## gaseous CF3CH=CHF, name: (E)-1,3,3,3-tetrafluoropropene
binary-encounter-Bethe (BEB) theory on Hartree-Fock orbitals with an ωB97M-V threshold results
remark: not checked against measurements
total cross section for ionization by electron impact at 100 eV: 8.61 Å²
total cross section for ionization by electron impact at 200 eV: 7.87 Å²
total cross section for ionization by electron impact at 500 eV: 5.18 Å²
total cross section for ionization by electron impact at 1000 eV: 3.29 Å²